[r2SCAN] PaPdGa4Sn [P4/mmm]: bulk modulus B_0 = 103 GPa
[r2SCAN] DyTm3O6 [Ia-3]: bulk modulus B_0 = 164 GPa